rutile TiO2, iron substitutional on titanium (Fe_Ti), charge +1, spin 3/2, about C2v symmetry, nucleus: Ti with 6 O at 1.92 to 2.02 Å, 2.94 Å from the atom with the most spin, mean of 2 alike by HSE (remark: not checked against measurements; this charge is never the stable one; the ground state is unsure) -> nuclear quadrupole coupling constant C_Q of ⁴⁷Ti -20.8 MHz, EFG asymmetry (V_xx − V_yy)/V_zz 0.67